Simulation summary

formula  space group  theory  calculated max. energy gap near EF [eV]  calculated occupied-unoccupied gap [eV]
CdZn₅O₆  P31m  B1WC  1.817  1.817